formula; symmetry; case; method; remark; result
Mg2SnZnO4; Pm; Bi substituting for Sn, 1 in 4; LDA; doubtful: it includes the strain energy of another functional's geometry; substitution energy 1.6 eV
Cs₃ReO₅; Cmcm; N incorporated on the O sublattice (NO) (site 3 of 3), 1 in 20; TM; -; "net spin moment of the cell 1 μB; largest spin moment on one atom 0.560 μB"
ZrWO₄; I4₁/amd; neutral interstitial Zr (Zrᵢ), 24-atom cell, from the pure elements; PBEsol; doubtful: a label or description may not fit the structure that was computed; formation energy 0.0 eV
(001) Sr₂Rh₃Sb₄ surface; Fmmm; 13.3 Å film; r²SCAN; -; surface energy 0.2 J/m2
(110) In₂PBi surface; I4̄2d; 8.9 Å film; WC; -; calculated smallest direct gap 0.701 eV
ZrTaRu; -; (110) slab, about 11 Å thick; HSE12s; -; work function 4.1 eV
Ba₃Au₄Cu₂; C2/m; -; PBEsol; -; calculated band gap 0.0 eV
Sc₂Rh₅GaB₂; P4/mbm; neutral antisite B on the Ga sublattice (BGa), 40-atom cell, from the pure elements; HSE06; doubtful: it includes the strain energy of another functional's geometry; formation energy 2.7 eV